- bare tungsten(110), reaction Mo(cht)(CO)3 → Mo(cht)(CO)3* (between the inhibitors; Mo(cht)(CO)3 = tricarbonyl(cycloheptatriene)molybdenum) at a full inhibitor layer of 3-hexyne (bound by hexyne → C6H9* + ½ H2; 3.4 per nm²), less one molecule per cell,, 1.48 nm² supercell: r2SCAN+rVV10 (remark: not checked against measurements; the top may be a constrained point on the way into the layer) energy of the transition state with respect to the separated reactants -0.36 eV, E<sub>a</sub> from the adsorbed state 0.41 eV
- Mo(CH<sub>2</sub>CHCHCH<sub>2</sub>)<sub>3</sub> adsorbed on the Mo (110) facet: rev-vdW-DF2 (remark: this method missed its lab check; some starts fell apart, so it may be short-lived) E<sub>ads</sub> (negative if bound) -6.21 eV, ΔE<sub>f</sub> (vs. Mo(s), CH<sub>4</sub>(g), H<sub>2</sub>(g)) 7.71 eV